First-principles data

Q: What does GGA-PBEsol give for Ba4PdPt (#12)?
A: The cell parameter a is 16.56 angstrom, the lattice constant b is 4.504 angstrom, the unit-cell parameter c is 7.809 angstrom, the crystallographic density Dx is 5.494 g/cm³, the ⟨dNN⟩ is 3.075 angstrom and the conventional unit-cell parameter β is 118.0 deg.

Q: What does rVV10 give for Cl3H2 (#43)?
A: The V/N is 19 Å³ per atom.